First-principles data

| Compound | Case | Method | Remark | Result |
|---|---|---|---|---|
| (001)-oriented polar orthorhombic Hf$_{0.5}$Zr$_{0.5}$O$_2$ (space group Pca2_1) between short-circuited titanium-terminated TiN(111) electrodes | 8 cation planes thick, ordered alloy, rock-salt TiN strained to fit the film, single domain, polarization counted from cubic fluorite, with Ga in place of all the outermost cations and 1/2 O removed for each outermost cation at its top interface, polarized toward the top interface | r2SCAN+rVV10 | not checked against measurements; an interface reacted | out-of-plane polarization change ΔP$_z$ from cubic fluorite to the film-center structure at zero field 59.9 μC/cm2; D at the film center 61.4 μC/cm2; ε$_{zz}$ at the film center (relative to bulk at the same in-plane lattice) -0.2 % |
| wurtzite Al$_{0.67}$Sc$_{0.33}$N(0001) film sandwiched between two W(110) electrodes under short-circuit boundary conditions | 8 cation planes thick, ordered alloy with zigzag chains of the rarer cation, bcc W strained to fit the film, abrupt single-domain model, with 1/3 N added for each outermost cation at its top interface, polarized away from the top interface | r2SCAN+rVV10 | not checked against measurements | out-of-plane zero-field polarization of the structure at the film center, relative to the layered hexagonal phase 107.7 μC/cm2; D at the film center 108.4 μC/cm2; ε$_{zz}$ at the film center (relative to bulk at the same in-plane lattice) 0.1 %; bulk-averaged out-of-plane polar cation–anion offset Δz$_{bulk}$ 0.50 Å |
| a shorted capacitor of wurtzite Al0.67Sc0.33N (0001) on Pt(111) and under Nb-ended NbN(111) | 8 cation planes thick, ordered alloy with zigzag chains of the rarer cation, fcc Pt and rock-salt NbN strained to fit the film, abrupt single-domain model, polarized away from the top interface | r2SCAN+rVV10 | not checked against measurements; the top electrode is strained by up to 5.0% | out-of-plane zero-field polarization of the structure at the film center, relative to the layered hexagonal phase 111.2 μC/cm2; D at the film center 114.1 μC/cm2; ε$_{zz}$ at the film center (relative to bulk at the same in-plane lattice) 0.5 % |
| shorted metal-ferroelectric-metal structure of Pca2_1 Hf$_{0.5}$Zr$_{0.5}$O$_2$(001) with W(110) as top and bottom electrodes | 8 cation planes thick, ordered alloy, bcc W strained to fit the film, single domain, polarization counted from cubic fluorite, with Ge in place of all the outermost cations at its top interface, polarized away from the top interface | r2SCAN+rVV10 | not checked against measurements; an interface reacted | out-of-plane polarization change ΔP$_z$ from cubic fluorite to the film-center structure at zero field 47.4 μC/cm2; D at the film center 45.7 μC/cm2; ε$_{zz}$ at the film center (relative to bulk at the same in-plane lattice) 0.1 % |
| wurtzite Al$_{0.67}$Sc$_{0.33}$N(0001) film sandwiched between two Mo(110) electrodes under short-circuit boundary conditions | 8 cation planes thick, ordered alloy with zigzag chains of the rarer cation, bcc Mo strained to fit the film, abrupt single-domain model, with 1 N removed and 1 O added for each outermost cation at its top interface, polarized toward the top interface | r2SCAN+rVV10 | not checked against measurements | out-of-plane zero-field polarization of the structure at the film center, relative to the layered hexagonal phase 105.0 μC/cm2; D at the film center 105.1 μC/cm2; ε$_{zz}$ at the film center (relative to bulk at the same in-plane lattice) 0.0 %; bulk-averaged out-of-plane polar cation–anion offset Δz$_{bulk}$ 0.50 Å |
| shorted metal-ferroelectric-metal structure of Pca2_1 Hf$_{0.5}$Zr$_{0.5}$O$_2$(001) with Mo(110) as top and bottom electrodes | 8 cation planes thick, ordered alloy, bcc Mo strained to fit the film, single domain, polarization counted from cubic fluorite, with Sn in place of all the outermost cations at its top interface, polarized toward the top interface | r2SCAN+rVV10 | not checked against measurements; an interface reacted | out-of-plane polarization change ΔP$_z$ from cubic fluorite to the film-center structure at zero field 55.7 μC/cm2; D at the film center 55.8 μC/cm2; ε$_{zz}$ at the film center (relative to bulk at the same in-plane lattice) -0.2 % |